Computed values

* 4H-SiC in P63mc, Er on Si's site, 4H polytype, quasi-cubic (k) Si site, charge +1, 2 unpaired electrons: r2SCAN meta-GGA (remark: rough, as its electronic state depends on the k-points) distance from Er to C (the nearest C) 2.19 Å, distance from Er to C (the 2nd to 3rd nearest C) 2.22 Å, distance from Er to C (the 4th nearest C) 2.24 Å